Computed values

hydroxylated m-HfO2 (-111) with 2.3/nm² terminal OH and 2.3/nm² bridging OH, subsequently modified by adding HF (6.1/nm²), recoil ejection of H2O from the surface, E_recoil = 0.8847 eV applied to H2O as a whole along the outward surface normal, no covalent bond to the surface, O outermost, 1.31 nm² surface cell, 0 K, one trajectory by r2SCAN molecular dynamics (remark: may be off, as the trajectory didn't conserve energy well) => magnetic moment within the H2O's atomic spheres (at 17.8 fs) 0.00 μB, magnetic moment within the H2O's atomic spheres (at 37.3 fs) 0.00 μB, magnetic moment within the H2O's atomic spheres (at 61.3 fs) 0.00 μB, magnetic moment within the H2O's atomic spheres (at 91.3 fs) 0.00 μB